Simulation summary

HSE06 run on beta-gallium oxide, Tc-on-Ga substitution, charge +2, spin 1, on the Ga site with 6 O at a mean 2.00 Å, about C1 symmetry, nucleus: Ga with 6 O at 1.91 to 2.16 Å, 3.13 Å from the atom with the most spin (remark: the isotropic part lacks core polarization) finished: principal ⁶⁹Ga hyperfine value (smallest in size) = 42.0 MHz, principal ⁶⁹Ga hyperfine value (middle in size) = 42.2 MHz, principal ⁶⁹Ga hyperfine value (largest in size) = 48.4 MHz
HSE06 run on wurtzite gallium nitride, Mn-Li pair (Mn_Ga–Li_Ga), charge +1, spin 1/2, about Cs symmetry, nucleus: Ga with 4 N at 1.93 to 2.02 Å, 3.2 Å from the atom with the most spin, mean of 2 alike (remark: the ground state is unsure; may not be the lowest state of this charge; may be spin-contaminated; the isotropic part lacks core polarization) finished: principal ⁶⁹Ga hyperfine value (smallest in size) = 48.9 MHz, principal ⁶⁹Ga hyperfine value (middle in size) = 49.6 MHz, principal ⁶⁹Ga hyperfine value (largest in size) = 60.9 MHz